First-principles data

Within DFT (r2SCAN), an O atom (bonded to 1 Ga and 2 Zn; 3.38 Å from the defect) at interstitial H (charge -1; as H on metal; nearest metals Ga at 1.6 Å, Ga at 2.5 Å, Zn at 2.7 Å, Ga at 2.8 Å and Zn at 3.0 Å) in amorphous gallium zinc oxide with an atomic Ga:Zn ratio of 1:1 (remark: such values missed their lab check; a learned potential made the glass; usually not the lowest form at this charge; includes a lasting rearrangement of the glass) is found to have a quadrupole coupling C_Q of ¹⁷O of 5.27 MHz and a field-gradient asymmetry η of 0.64.
Within DFT (r2SCAN), cleavage through a sheet of Bi on Cu sites in the (111) plane of Cu (Fm-3m) (6.03 Bi per nm² or 1 per 3 primitive cells of the plane, neutral cell, cut between atomic planes 2.06 Å apart) (remark: the guests by themselves already part the crystal) is found to have a traction (at a rigid opening of 0.25 Å) of 4.94 GPa, a traction (at a rigid opening of 0.45 Å) of 6.19 GPa, a traction (at a rigid opening of 0.59 Å) of 6.38 GPa, a traction (at a rigid opening of 0.65 Å) of 6.33 GPa, a traction (at a rigid opening of 0.9 Å) of 5.75 GPa and a traction (at a rigid opening of 1.4 Å) of 3.67 GPa.